With r2SCAN, we obtain for CoMn2Si3 (Cmmm, no. 65) a magnetization M of 0.00 μ_B/atom. Calculations on CrAl2TeO8 (Cmmm, no. 65) with r2SCAN yield a magnetization M of 0.17 μ_B/atom. With PBEsol, we obtain for Co4TiZrSc2 (P4/mmm, no. 123) ((100) plane strained biaxially by +1.2%) a magnetization M of 0.26 μ_B/atom. Calculations on CdGdAsO (P4/nmm, no. 129) ((001) plane strained biaxially by -2.4%) with HLE17 yield a magnetization M of 1.75 μ_B/atom. With HSE06, we obtain for FeSr2O4 (I4/mmm, no. 139) (AFM ↑↓↑↓) a magnetization M of 0.00 μ_B/atom. With HSE06, we obtain for CuCo3WTa (R3m, no. 160) a magnetization M of 1.27 μ_B/atom. Calculations on TmCsO2 (R-3m, no. 166) with r2SCAN yield a magnetization M of 0.50 μ_B/atom. With PBEsol+SOC, we obtain for In2CoSn (P63/mmc) a magnetization M of 0.16 μ_B/atom. With HSE06, we obtain for InMoF6 (Fm-3m, no. 225) a magnetization M of 0.38 μ_B/atom. Calculations on NbFeF6 (Fm-3m, no. 225) (AFM stacking of FM (311) layers) with PBEsol yield a magnetization M of 0.00 μ_B/atom. With HISS, we obtain for AuPd3Fe (Cmcm, no. 63) (keeping the FePd3Cu lattice) (remark: doubtful: it relaxed to a cell whose proportions differ from the given one's by over 8%) a magnetization M of 0.78 μ_B/atom. With PBEsol, we obtain for Co4Pd3Pt2 (C2/m) (on the lattice of Co4Pd3Ni2) a magnetization M of 0.97 μ_B/atom. Calculations on defect chalcopyrite cobalt thiogallate (up-up-down spin configuration) with PBE0 yield a magnetization M of 0.14 μ_B/atom. With LDA, we obtain for MoCrIr6 (P4/mmm) (-4.5% uniaxial strain along [100]) a magnetization M of 0.22 μ_B/atom. Calculations on SnV2PtS8 (P2/m, no. 10) with HSE06+D3(BJ) yield a magnetization M of 0.17 μ_B/atom. With r2SCAN, we obtain for MnFe3Ni12 (P4/mmm) (+1% uniaxial strain along [110]) a magnetization M of 1.35 μ_B/atom. With r2SCAN, we obtain for LaMg2Eu (Fm-3m, no. 225) a magnetization M of 1.91 μ_B/atom. Calculations on IrCo3Ni (Imm2) with PBEsol yield a magnetization M of 0.00 μ_B/atom. With PBEsol, we obtain for V2TaHfO6 (R3, no. 146) (at a pressure of 5 GPa) a magnetization M of 0.10 μ_B/atom. Calculations on MnCuIn2S4 (Amm2, no. 38) with LDA yield a magnetization M of 0.52 μ_B/atom. Calculations on Al2InMn (I4/mmm, no. 139) with HSE12s yield a magnetization M of 1.03 μ_B/atom. With revTPSS, we obtain for Ni3Pt2CoFe2 (Pmmm, no. 47) a magnetization M of 1.34 μ_B/atom. Calculations on Cu3AlCo3 (Imm2, no. 44) with PBEsol yield a magnetization M of 0.62 μ_B/atom. With PBEsol, we obtain for NiPdFe (Imm2, no. 44) a magnetization M of 1.23 μ_B/atom. With HSE06, we obtain for CrSn2 (P6222) (+1.5% biaxial strain in the (0001) plane, other dimensions held) a magnetization M of 1.21 μ_B/atom. With LDA+U, we obtain for OsCrKO6 (P312, no. 149) a magnetization M of 0.33 μ_B/atom. With r2SCAN+rVV10, we obtain for Ni2MnNb (I4/mmm, no. 139) a magnetization M of 0.69 μ_B/atom. As measured, NiMnSi (phase not stated) has a saturation moment per atom of 0.837 μB (4.2 K, at 21.6 kOe). Calculations on hexagonal NiMnSi with r2SCAN-L yield a magnetization M of 0.86 μ_B/atom. Calculations on PbPtCoU2 (Pmc2_1, no. 26) with r2SCAN (remark: doubtful) yield a magnetization M of 0.79 μ_B/atom. Calculations on Al2Co3Mn (P-3m1, no. 164) with MS1 yield a magnetization M of 0.69 μ_B/atom. In the lab, ScCo2Sn (Fm-3m) shows a saturation moment per atom of 0.255 μB (at 4.2 or 5 K). With r2SCAN, we obtain for ScCo2Sn (P4/mmm) (P4/mmm order with 67% unlike pairs) a magnetization M of 0.25 μ_B/atom. Calculations on VZnGa (P63/mmc) with PBEsol+SOC yield a magnetization M of 0.35 μ_B/atom.